Simulation summary

HfTeO5 (C2/c, #15)
functional: DFT-r2SCAN
distance to the next valence band: 0.19 eV

SrSnSe2 (R-3m)
functional: r2SCAN+rVV10
distance to the next valence band: 1.25 eV

CuTi2(PO4)3 (R-3c, #167)
functional: DFT-r2SCAN
distance to the next valence band: 0.00 eV

Na2SrV4O12 (P4/nbm, #125)
functional: DFT-r2SCAN
distance to the next valence band: 0.00 eV

C4H22Cl3O10Pr (P-1, #2)
functional: r2SCAN+rVV10
distance to the next valence band: 0.11 eV

SbSeF (P3m1, #156)
functional: r2SCAN+rVV10
distance to the next valence band: 1.31 eV

BiScWO6 (P-31c, #163)
functional: DFT-r2SCAN
distance to the next valence band: 1.18 eV

corundum-type Ga2O3
functional: DFT-r2SCAN
distance to the next valence band: 0.06 eV

Dy4B6O15 (C2/c, #15)
functional: DFT-r2SCAN
distance to the next valence band: 0.00 eV

CsK5F6 (C2/m, #12)
functional: DFT-r2SCAN
distance to the next valence band: 0.00 eV

LiBaZr2F11 (I4/m, #87)
functional: DFT-r2SCAN
distance to the next valence band: 0.00 eV

RbMg4AsP2 (P4/mmm, #123)
functional: r2SCAN+rVV10
distance to the next valence band: 0.16 eV